Relaxed structures from a DFT study of Ga on Ge's site next to Sb on Ge's site in Ge (Fd-3m); at the measured lattice

They can include metastable forms, forms that only their symmetry keeps from distorting, and reference structures, such as a clean host or a free molecule. Many lattices were held, and may come from another functional. Learned potentials proposed many of the starting structures, and made any amorphous part.

A supercell with the defect (1 Ga, 214 Ge and 1 Sb atoms), relaxed in r2SCAN:
216
Lattice="-16.9712 0.0001 0 -0.0001 16.9732 0 0 0 -16.9735" pbc="T T T"
Ge -10.602 0.71 -16.265
Ge -4.961 0.728 -16.269
Ge -13.423 3.549 -16.264
Ge -7.78 3.54 -16.265
Ge -2.142 3.547 -16.267
Ge -16.268 6.364 -16.268
Ge -10.604 6.369 -16.263
Ge -4.955 6.366 -16.264
Ge -13.435 9.191 -16.266
Ge -7.783 9.19 -16.263
Ge -2.126 9.188 -16.264
Ge -16.266 12.008 -16.266
Ge -10.604 12.021 -16.266
Ge -4.963 12.011 -16.264
Ge -13.422 14.852 -16.267
Ge -7.777 14.855 -16.27
Ge -16.17 0.786 -16.174
Ge -2.2 14.757 -16.172
Ge -12.015 2.125 -14.852
Ge -14.849 4.956 -14.853
Ge -9.192 4.953 -14.852
Ge -12.02 7.78 -14.851
Ge -6.365 7.781 -14.851
Ge -0.707 7.779 -14.851
Ge -9.192 10.609 -14.851
Ge -3.538 10.604 -14.851
Ge -6.368 13.439 -14.853
Ge -9.19 16.267 -14.852
Ge -6.374 2.122 -14.843
Ge -0.724 2.153 -14.834
Ge -3.535 4.964 -14.842
Ge -14.846 10.604 -14.849
Ge -12.015 13.435 -14.849
Ge -0.696 13.402 -14.816
Ge -14.814 16.255 -14.817
Ge -3.566 16.285 -14.835
Ge -13.417 0.711 -13.418
Ge -7.786 0.71 -13.43
Ge -2.122 0.706 -13.428
Ge -16.263 3.549 -13.424
Ge -10.606 3.539 -13.434
Ge -4.954 3.538 -13.437
Ge -13.435 6.365 -13.435
Ge -7.78 6.365 -13.435
Ge -2.125 6.372 -13.428
Ge -16.265 9.19 -13.435
Ge -10.608 9.193 -13.436
Ge -4.954 9.191 -13.434
Ge -13.435 12.021 -13.436
Ge -7.781 12.021 -13.436
Ge -2.127 12.002 -13.417
Ge -4.963 14.85 -13.425
Ge -16.266 14.852 -13.423
Ge -10.604 14.852 -13.436
Ge -14.848 2.125 -12.019
Ge -9.194 2.125 -12.019
Ge -3.539 2.127 -12.021
Ge -12.02 4.953 -12.023
Ge -6.365 4.952 -12.022
Ge -0.709 4.96 -12.014
Ge -14.848 7.78 -12.023
Ge -9.192 7.78 -12.023
Ge -3.538 7.783 -12.019
Ge -12.02 10.608 -12.022
Ge -6.365 10.609 -12.023
Ge -0.706 10.597 -12.011
Ge -14.846 13.434 -12.019
Ge -9.192 13.437 -12.023
Ge -3.538 13.437 -12.019
Ge -12.009 16.265 -12.012
Ge -6.373 16.269 -12.015
Ge -0.708 16.268 -12.013
Ge -16.264 0.71 -10.602
Ge -10.604 0.71 -10.604
Ge -4.952 0.707 -10.605
Ge -13.434 3.538 -10.606
Ge -7.779 3.537 -10.606
Ge -2.123 3.537 -10.605
Ge -16.263 6.368 -10.604
Ge -10.607 6.365 -10.607
Ge -4.953 6.364 -10.606
Ge -13.436 9.193 -10.607
Ge -7.78 9.192 -10.607
Ge -2.125 9.188 -10.603
Ge -16.265 12.02 -10.605
Ge -10.608 12.021 -10.608
Ge -4.954 12.02 -10.606
Ge -7.783 14.849 -10.605
Ge -2.126 14.849 -10.602
Ge -13.435 14.851 -10.605
Ge -12.016 2.125 -9.197
Ge -6.364 2.125 -9.193
Ge -0.708 2.124 -9.19
Ge -14.849 4.953 -9.194
Ge -9.191 4.952 -9.194
Ge -3.537 4.952 -9.193
Ge -12.02 7.78 -9.194
Ge -6.365 7.779 -9.194
Ge -0.707 7.782 -9.196
Ge -14.848 10.608 -9.194
Ge -9.192 10.609 -9.195
Ge -3.538 10.604 -9.197
Ge -12.02 13.437 -9.195
Ge -6.365 13.437 -9.195
Ge -0.707 13.436 -9.193
Ge -14.847 16.267 -9.193
Ge -9.195 16.267 -9.198
Ge -3.537 16.268 -9.191
Ge -13.429 0.709 -7.786
Ge -7.788 0.707 -7.788
Ge -2.126 0.709 -7.774
Ge -16.265 3.539 -7.779
Ge -10.607 3.537 -7.779
Ge -4.948 3.533 -7.774
Ge -13.436 6.364 -7.779
Ge -7.778 6.363 -7.778
Ge -2.123 6.372 -7.787
Ge -16.263 9.189 -7.782
Ge -10.607 9.193 -7.779
Ge -4.953 9.192 -7.778
Ge -13.435 12.021 -7.78
Ge -7.78 12.021 -7.779
Ge -2.124 12.014 -7.787
Ge -10.604 14.849 -7.783
Ge -4.955 14.85 -7.78
Ge -16.268 14.854 -7.779
Ge -14.839 2.123 -6.377
Ge -9.19 2.126 -6.367
Ge -3.536 2.123 -6.355
Ge -12.019 4.952 -6.367
Ge -6.362 4.951 -6.365
Ge -0.71 4.963 -6.377
Ge -14.849 7.78 -6.367
Ge -9.191 7.78 -6.367
Ge -3.538 7.778 -6.366
Ge -12.02 10.609 -6.367
Ge -6.365 10.608 -6.367
Ge -0.709 10.6 -6.375
Ge -14.849 13.439 -6.371
Ge -9.192 13.437 -6.367
Ge -3.535 13.427 -6.378
Ge -12.011 16.27 -6.376
Ge -6.377 16.27 -6.38
Ge -0.708 16.268 -6.363
Ge -16.267 0.727 -4.962
Ge -10.604 0.708 -4.952
Ge -4.964 0.69 -4.963
Ge -13.437 3.539 -4.953
Ge -2.106 3.547 -4.961
Ge -16.265 6.365 -4.954
Ge -10.607 6.364 -4.952
Ge -13.434 9.191 -4.953
Ge -7.779 9.192 -4.952
Ge -2.123 9.19 -4.951
Ge -16.263 12.01 -4.963
Ge -10.606 12.02 -4.953
Ge -4.954 12.023 -4.953
Ge -13.424 14.85 -4.963
Ge -7.78 14.85 -4.954
Ge -2.142 14.852 -4.962
Ge -7.774 3.533 -4.948
Ge -4.948 6.36 -4.947
Ge -0.724 13.419 -3.567
Ge -14.83 16.287 -3.569
Ge -3.547 16.265 -3.553
Ge -12.017 2.128 -3.542
Ge -6.353 2.123 -3.537
Ge -0.702 2.135 -3.549
Ge -3.536 4.941 -3.537
Ge -14.839 4.963 -3.537
Ge -9.19 4.953 -3.54
Ge -12.016 7.783 -3.539
Ge -6.364 7.779 -3.539
Ge -0.708 7.776 -3.538
Ge -14.848 10.604 -3.539
Ge -9.194 10.605 -3.539
Ge -3.539 10.607 -3.541
Ge -12.015 13.437 -3.539
Ge -6.374 13.429 -3.536
Ge -9.188 16.269 -3.539
Ga -2.231 0.815 -2.23
Ge -16.17 14.759 -2.2
Ge -13.426 0.708 -2.122
Ge -7.775 0.71 -2.124
Ge -16.267 3.548 -2.142
Ge -10.604 3.538 -2.122
Ge -4.964 3.549 -2.105
Ge -13.429 6.372 -2.123
Ge -7.789 6.374 -2.122
Ge -2.126 6.36 -2.123
Ge -16.264 9.188 -2.124
Ge -10.604 9.19 -2.124
Ge -4.952 9.191 -2.122
Ge -13.417 12.003 -2.125
Ge -7.786 12.015 -2.124
Ge -2.122 12.014 -2.12
Ge -10.602 14.85 -2.125
Ge -4.961 14.855 -2.143
Ge -9.188 2.125 -0.71
Ge -3.547 2.138 -0.706
Ge -14.83 2.154 -0.728
Ge -0.708 4.949 -0.709
Ge -12.011 4.961 -0.711
Ge -6.377 4.965 -0.711
Ge -14.848 7.779 -0.708
Ge -9.195 7.784 -0.708
Ge -3.537 7.777 -0.709
Ge -12.009 10.598 -0.706
Ge -6.373 10.601 -0.71
Ge -0.708 10.599 -0.709
Ge -14.815 13.403 -0.696
Ge -9.19 13.437 -0.708
Ge -3.566 13.42 -0.726
Ge -12.01 16.269 -0.71
Ge -6.36 16.27 -0.711
Sb -0.722 16.282 -0.722
